First-principles data

With PET-OMat-S (machine-learned potential), we obtain for CrNi₃Pt₄ (I4/mmm, no. 139) (-3.6% uniaxial strain along [001]) an energy relative to the unstrained cell of 8.128 meV/atom and a uniaxial stress, positive in tension of -5.034 GPa.